We ran PBEsol + dilute-defect thermodynamics on Al6Re [Cmcm] (0.2 at.% excess Al) (remark: the same calculation in r2SCAN missed its lab check on diffusion in compounds; a lower path may exist) and found that its effective activation energy at 300 °C of diffusion by the Re interstitial, formation plus migration (along a) is 4.97 eV.